LAK with a full core hole on r²SCAN geometries gives an O atom (neighbours Zn at 1.96 Å (which has 4 O), In at 2.09 Å (4 O), In at 2.14 Å (6 O), Zn at 2.22 Å (5 O)) in a-InZnO (In:Zn = 1:1) (defect-free, melt-quenched sample 5, broadened by 1 eV, energy scale aligned to the experimental peak of ZnO) (remark: such values missed their lab check; a learned potential made the glass) an onset of the O K-edge absorption (where the cross-section reaches 0.25 Mb) of 531.34 eV, a centroid of the O K-edge absorption (over 528 to 548 eV) of 538.32 eV, a peak energy of the O K-edge absorption (1st of 2 peaks) of 536.3 eV and a peak energy of the O K-edge absorption (2nd of 2 peaks) of 546.1 eV. r²SCAN with a full core hole predicts that an O atom (neighbours Ga at 1.92 Å (which has 5 O), In at 2.08 Å (4 O), Zn at 2.09 Å (5 O), In at 2.22 Å (6 O)) in amorphous InGaZnO_x (In/Ga/Zn molar ratio 3/1/1) (defect-free, melt-quenched sample 8, broadened by 1 eV, energy scale aligned to the experimental peak of ZnO) (remark: such values missed their lab check; a learned potential made the glass) has an onset of the O K-edge absorption (where the cross-section reaches 0.25 Mb) of 532.00 eV, a centroid of the O K-edge absorption (over 528 to 548 eV) of 538.44 eV, a peak energy of the O K-edge absorption (1st of 3 peaks) of 535.2 eV, a peak energy of the O K-edge absorption (2nd of 3 peaks) of 537.4 eV and a peak energy of the O K-edge absorption (3rd of 3 peaks) of 542.2 eV. LAK with a full core hole on r²SCAN geometries predicts that an O atom (neighbours Ga at 1.86 Å (which has 4 O), Ga at 1.88 Å (5 O), In at 2.10 Å (5 O)) in amorphous In-Ga oxide (In:Ga = 1:2) (defect-free, quenched sample 1, 1 eV broadening, energy scale calibrated to ZnO's measured peak) (remark: such values missed their lab check; a learned potential made the glass) has an onset of the O K-edge absorption (where the cross-section reaches 0.25 Mb) of 531.97 eV, a centroid of the O K-edge absorption (over 528 to 548 eV) of 539.02 eV, a peak energy of the O K-edge absorption (1st of 3 peaks) of 534.1 eV, a peak energy of the O K-edge absorption (2nd of 3 peaks) of 536.0 eV and a peak energy of the O K-edge absorption (3rd of 3 peaks) of 541.9 eV. r²SCAN with half a core hole predicts that an O atom (neighbours Ga at 1.87 Å (which has 5 O), Zn at 1.94 Å (4 O), Ga at 2.07 Å (5 O), Zn at 2.21 Å (5 O)) in a-GaZnO (Ga:Zn = 1:1) (defect-free, melt-quenched sample 8, broadened by 1 eV, energy scale aligned to the experimental peak of ZnO) (remark: such values missed their lab check; a learned potential made the glass) has an onset of the O K-edge absorption (where the cross-section reaches 0.25 Mb) of 532.30 eV, a centroid of the O K-edge absorption (over 528 to 548 eV) of 539.48 eV, a peak energy of the O K-edge absorption (1st of 4 peaks) of 534.5 eV, a peak energy of the O K-edge absorption (2nd of 4 peaks) of 539.3 eV, a peak energy of the O K-edge absorption (3rd of 4 peaks) of 541.7 eV and a peak energy of the O K-edge absorption (4th of 4 peaks) of 546.3 eV.